DFT results

According to DFT-r2SCAN, Rb3SnO3(NH2) (space group P-1) has a crystal density of 4.05 g/cm3, a signed distance to the hull of all other phases (positive above) of 47 meV atom⁻¹ and an atomisation energy per atom of 3.54 eV/atom.